Pb2Sc2O5 (Pbam), at 6 GPa; DFT (r2SCAN); theoretical smallest direct gap: 1.942 eV
orthorhombic C₈O₄S₂ (Pca2₁); PBEsol+D3(BJ); theoretical smallest direct gap: 1.361 eV
monoclinic C₆F₄I₂ (P2₁/c), (001)-plane biaxial strain: -1%; DD-r2SCANH; theoretical smallest direct gap: 5.636 eV
orthorhombic ZnHg₂S₂Se (Cmc2₁); DFT (PBEsol) (remark: doubtful: the gap is so narrow that the bands may be crossed or inverted); theoretical smallest direct gap: 0.043 eV
monoclinic In₂O₃ (indium(III) oxide) (C2/m), (001) plane strained biaxially by +3%, remaining dimensions unchanged; GW (G₀W₀@r2SCAN); theoretical smallest direct gap: 1.497 eV [experimental value: unstrained In2O3 (Ia-3): band gap 2.6 eV]
Cd8SeS3Te4 (Pm), at 3 GPa; hybrid DFT (HSE06); theoretical smallest direct gap: 0.924 eV
trigonal AgLi₂LaBi₂ (P3̄m1); DFT (r2SCAN); theoretical smallest direct gap: 0.686 eV
monoclinic La₄AlSiNO₈ (P2₁/c); r2SCANh; theoretical smallest direct gap: 4.958 eV